Calculations on the 48 Ga atoms in amorphous indium-gallium oxide (1:2 In:Ga) (defect-free, quenched sample 7) with r2SCAN (remark: not checked against measurements; a learned potential made the glass) yield an average initial-state Ga 1s binding energy shift of the 31 atoms coordinated by 4 O, relative to the average over all Ga atoms of 0.00 eV, an average initial-state Ga 1s binding energy shift of the 14 atoms coordinated by 5 O, relative to the average over all Ga atoms of 0.01 eV and an average initial-state Ga 1s binding energy shift of the 3 atoms coordinated by 6 O, relative to the average over all Ga atoms of -0.09 eV.
Calculations on the 48 Ga atoms in amorphous InGaZnO_x (In/Ga/Zn molar ratio 1/4/1) (defect-free, quenched sample 4) with r2SCAN (remark: not checked against measurements; a learned potential made the glass) yield an average initial-state Ga 1s binding energy shift of the 27 atoms coordinated by 4 O, relative to the average over all Ga atoms of 0.08 eV and an average initial-state Ga 1s binding energy shift of the 19 atoms coordinated by 5 O, relative to the average over all Ga atoms of -0.11 eV.